First-principles data

clean NiSi(010) (Pnma setting, b the shortest axis), tricarbonyl(trimethylenemethane)ruthenium adsorbed on a full inhibitor layer of (dimethylamino)trimethylsilane (bound by SiMe3(NMe2) → SiC5H14N* + ½ H2; 0.9 per nm²), A = 1.13 nm², P = 10 Pa by transition-state theory on r²SCAN+rVV10 (remark: not checked against measurements; the slab has a lower form; with estimated vibrations) -> log10 of the equilibrium site occupancy (fraction of sites) by the intact molecule at 250 °C, neglecting reactions -4.3
zinc blende gallium(III) phosphide, Sb replacing Ga (Sb(Ga)), charge state +2, free-carrier scattering neglected, defect concentration 1 × 10²⁰ cm⁻³ by PBEsol (partly with r²SCAN force constants) + T-matrix and Boltzmann transport (remark: the same calculation in r2SCAN missed its lab check on dopants that give free carriers; the defect's scattering is probably a little low) -> average inverse phonon lifetime due to defects at 0.5 THz 0.0082 ns⁻¹, average inverse phonon lifetime due to defects at 1 THz 0.16 ns⁻¹, average inverse phonon lifetime due to defects at 1.5 THz 1.2 ns⁻¹, average inverse phonon lifetime due to defects at 2 THz 7.4 ns⁻¹, average inverse phonon lifetime due to defects at 3 THz 50 ns⁻¹
4H-silicon carbide, P replacing C (P(C)), 4H polytype, +1 charge state, C site with 4 Si neighbors at 1.89 Å by r2SCAN (remark: such values missed their lab check; the frozen core may make Si's shifts 10 to 20% too large) -> initial-state Si 2p BE shift vs. the perfect crystal (avg. of 4 atoms, 2.1 Å from defect center) 0.45 eV, initial-state Si 2p BE shift vs. pristine bulk (one atom, 3.2 Å from defect center) 0.55 eV
diamond cubic silicon, Ga-vacancy complex (V(Si)–Ga(Si)), charge 0, spin 1/2, about Cs symmetry, nucleus: Si with 4 Si at 2.35 to 2.37 Å, 5.95 Å from the atom with the most spin, mean of 2 alike by HSE06 (remark: the isotropic part lacks core polarization) -> ²⁹Si A-tensor principal component of least magnitude -12.4 MHz, median-magnitude eigenvalue of A(²⁹Si) -12.8 MHz, ²⁹Si principal hyperfine coupling constant of largest magnitude -22.1 MHz
reactant complex of the gas-phase reaction H2O + Si(OH)3(Si(OH)3) → SiH(OH)3 + Si(OH)4, singlet; second reactant: a molecular model of an oxygen vacancy, which is an Si-Si bond; surface modeled: silica by ωB97M-V//ωB97X-D3(BJ) (remark: not checked against measurements) -> ΔH_298 with respect to the isolated reactants -38.7 kJ/mol
alpha-quartz silicon dioxide, interstitial H paired with Sn replacing Si (H(i)–Sn(Si)), charge +1, C1 symmetry, local vibrational mode: the 2nd highest of 2, a bend or wag of H across its bond to O by r2SCAN (remark: may lie within the host's longitudinal optical band) -> fractional contribution of the defect's hydrogen atom to the kinetic energy of the mode 0.73, mode kinetic energy fraction on O at 0.99 Å from the defect's H 0.07, angle of the mode eigenvector to the crystallographic c axis at the defect's hydrogen atom 61 deg
splitting of CH2CO* into co-products CH2* and CO* on the (10-11) face of ruthenium by harmonic transition-state theory on optB88-vdW//rev-vdW-DF2 (remark: the same calculation in rev-vdW-DF2 missed its lab check on barriers; the saddle is mainly another motion than the bond's breaking) -> log10 of the forward rate coefficient in s⁻¹ at 200 °C 4.5, log10 of the forward rate coefficient in s⁻¹ at 300 °C 6.1, log10 of the forward rate coefficient in s⁻¹ at 400 °C 7.3, log10 of the backward rate constant in site⁻¹ s⁻¹ at 300 °C and unit coverages 0.2, log10 of the reaction probability per incident gas molecule at 300 °C 0.0
the product complex of the gas-phase ligand exchange Pt(MeCp)(CH3)3 + AlCl3 → Pt(MeCp)(CH3)2Cl + Al(CH3)Cl2, singlet by ωB97X-D3(BJ) -> S_rel (298 K, 1 bar, separated reactants as zero) -186.3 J/(mol K), sum of Hirshfeld atomic charges Σq over the fragment from reactant 1 0.27 e
β-silicon nitride, N-site vacancy paired with C replacing Si (V(N)–C(Si)), charge +3, Cs symmetry, local vibrational mode: the 2nd highest of 2 by r2SCAN -> ¹²C→¹³C isotope shift of the harmonic frequency for the defect's C atom -28.3 cm⁻¹
gas-phase reaction Ti(N(CH3)2)4 → Ti(CH3NCH2)(N(CH3)2)2 + HN(CH3)2 by CCSD(T)//PBE0-D3(BJ) (remark: the same calculation in ωB97M-V missed its lab check on main-group barriers; the saddle lies below the separated products) -> ΔH‡ at 298 K for one step 148.8 kJ/mol
interstitial H in amorphous InGaZnO4 (cooling rate of 3 × 10¹² K/s), sample #2, 168 atoms by HSE06 (relaxed in HSE06) + transition-state theory with r²SCAN prefactors (remark: a learned potential made the glass; the activation energy is too high, to judge by measurements) -> Arrhenius E_a of defect diffusivity D, charge +1, 100–400 °C 1.32 eV, base-10 logarithm of the diffusivity prefactor D_0 in cm²/s in the +1 charge state, 100–400 °C -0.7
gaseous Mg(NMe2)(OH), name: (dimethylamido)(hydroxo)magnesium by PBE0-D3(BJ)//ωB97X-D3(BJ) (remark: not checked against measurements; a structure keeps a stray imaginary mode) -> first adiabatic ionization energy 7.22 eV